Within ωB97M-V//r2SCAN+rVV10, the etch step (*O)SiF3 + HCl(g) → *OH + SiClF3(g) (HCl breaking the last Si-O back bond; once the site has reacted with 1 HF) on amorphous SiO$_2$ with an OH coverage of 4.1 nm⁻² (site with one Si atom initially bonded to three F (1.56, 1.57, 1.57 Å) and one O (1.59 Å), 1.45 nm² surface cell) (remark: r2SCAN+rVV10 missed its lab check on barriers; one patch of a glass that a learned potential made; one site of one small amorphous model; the surface is metastable, as it has a lower form) is found to have an activation barrier (from the adsorbed state) of 1.36 eV, a transition-state energy (relative to the separated reactants) of 1.09 eV and a reverse barrier (from the adsorbed products) of 1.01 eV.

Within r2SCAN+rVV10, the reaction H* + H* → H2(g) (recombinative desorption; both atoms leave one Si atom) with both atoms from the first of two neighbouring top atoms that aren't dimerised (SiH-H and SiH-H) on H-terminated Si(001)-(2×1) under −1.5% in-plane strain (slab model with a 2.29 nm² lateral cell) (remark: this method missed its lab check on barriers; a higher saddle may lie on the way) is found to have an activation barrier of 2.13 eV and a reverse barrier (from the adsorbed products) of 0.48 eV.